First-principles data

Q: What does DFT (LDA) give for Na2InAlSe2S2 in C2?
A: The cell volume per atom is 25 Å^3/atom.

Q: What does DFT (LDA) give for rhombohedral LaPd₂Al in R3̄m, no. 166?
A: The cell volume per atom is 20 Å^3/atom.

Task: estimate the DFT-r2SCAN result for tetragonal Ag₂CdGeS₄ in I4̄2m, no. 121.
Answer: cell volume per atom 23 Å^3/atom

Task: estimate the DFT-r2SCAN result for monoclinic Ag₂ZnSiSe₂S₂ in C2, no. 5.
Answer: cell volume per atom 22 Å^3/atom

Q: What does DFT-HSE06 give for cubic AuCuSb in F4̄3m, no. 216?
A: The cell volume per atom is 21 Å^3/atom.

Q: What does PET-OMAD-S (machine-learned potential) give for orthorhombic ordered SrZn₀.₅Hg₁.₅Al₂ in Amm2, no. 38?
A: The cell volume per atom is 22 Å^3/atom.

Q: What does PET-MAD-S 1.6 (machine-learned potential) give for orthorhombic Au₅Cu in Pmmm, no. 47?
A: The cell volume per atom is 17 Å^3/atom.

Task: estimate the PET-MAD-S 1.6 (machine-learned potential) result for rhombohedral ordered IrBiSe₀.₂₅S₀.₇₅ in R3, no. 146.
Answer: cell volume per atom 20 Å^3/atom